Simulation summary

## Ag2TiSe3 (Imm2), on the lattice of Ag2SnSe3
DFT-r2SCAN results
softest optical mode frequency at q = 0 (negative if unstable): 37.61 cm⁻¹

## monoclinic CaMg$_2$In$_2$N$_4$ (#8)
evGW0@r2SCAN results
calculated minimum direct energy gap: 1.574 eV

## monoclinic LuHfGe$_4$ (#6)
PET-OMAD-S (machine-learned potential) results
E$_f$: -0.6 eV/atom

## Na3LiTe2 (P-4m2)
SevenNet-l3i5+D3(BJ) (machine-learned potential) results
softest optical mode frequency at q = 0 (negative if unstable): 53.88 cm⁻¹

## cubic CsInH$_4$ (#216)
DFT-HSE06 results
E$_f$: -0.1 eV/atom

## trigonal BaV$_2$F$_6$ (#162)
SevenNet-l3i5 (machine-learned potential) results
remark: not the ground state
elastic modulus C$_{44}$: 26.75 GPa
Poisson's ratio (Hill): 0.356
aggregate compressional wave velocity V$_P$: 4.820 km s⁻¹
polycrystalline shear wave velocity: 2.279 km s⁻¹
Debye temperature from elastic constants: 295.3 K

## tetragonal B$_2$NP (#122), under uniaxial strain of +2% in the [100] direction
GFN1-xTB (tight binding) results
cell volume per atom: 9 Å^3/atom

## V$_2$CSn MAX phase
DFT-PBEsol results
K$_0$: 152 GPa

## HfSi6C2Ge5 (R3m)
DFT-HSE06 results
density of states N(E) averaged over approximately E$_F$ ± 0.4 eV: 0.084 states/eV per atom

## Ga2Al4N5As (Cm)
DFT (LDA) results
remark: doubtful: it includes the strain energy of another functional's geometry
E$_f$: -1.0 eV/atom

## monoclinic Cs$_4$Ca$_2$Te$_3$S (#8)
DFT-PBEsol results
cell volume per atom: 45 Å^3/atom

## rhombohedral Sr$_2$SeTe (#166)
PET-OMAD-S (machine-learned potential) results
cell volume per atom: 33 Å^3/atom

## InGa3As4 (Pm)
PBEsol+D3(BJ) results
remark: doubtful: it includes the strain energy of another functional's geometry
E$_f$: -0.2 eV/atom

## cubic Rb$_3$KH$_4$ (#221)
r2SCAN+D3(BJ) results
average high-frequency dielectric constant: 2.647
direction-averaged n(0): 1.627
Δn (n$_e$ − n$_o$): 0.000

## tetragonal Mg$_2$ZnCdSe$_4$ (#82)
DFT-r2SCAN results
cell volume per atom: 26 Å^3/atom

## orthorhombic Ba$_2$HfOS$_3$ (#71)
PBEsol+U results
polycrystalline shear wave velocity: 2.585 km s⁻¹
Debye temperature from elastic constants: 299.7 K